Computed values

## m-HfO2, Ir_Hf, net spin 3 μB at charge +2 and 2 μB at charge +1, in a metastable form at charge +1
r²SCAN results
remark: the spin is unsure; the host also self-traps holes; such barriers missed their lab check, and real ones can be far lower
E_b,p (classical, CC diagram, q = +1 before capture): 0.02 eV
nonradiative hole capture barrier in the Marcus approximation, charge state +1 before capture: 0.02 eV

## 4H-SiC in P6_3mc, #186, V_C–Cl_C complex, on the hexagonal site of C and the hexagonal site of C, net spin 0 μB at charge +1 and 1 μB at charge 0
DD-r²SCAN results
remark: the carrier changes its orbital on the way; from an extrapolated curve; such barriers missed their lab check, and real ones can be far lower
classical electron-capture energy barrier from the crossing of the configuration-coordinate curves, initial charge +1: 0.03 eV